Computed values

Q: What does a calculation of the electrons' pair interaction (RPA screening on LDA's bands) give for Hf2Zr5NbN8 (space group Immm)?
A: The Fermi-surface-averaged screened Coulomb interaction μ is 0.22.

Task: estimate the a calculation of the electrons' pair interaction (RPA screening on LDA's bands) result for Pd3BH (space group #161).
Answer: Fermi-surface-averaged screened Coulomb interaction μ 0.16

Q: What does a calculation of the electrons' pair interaction (RPA screening on LDA's bands) give for TiMo2C2 (space group #166)?
A: The Fermi-surface-averaged screened Coulomb interaction μ is 0.29.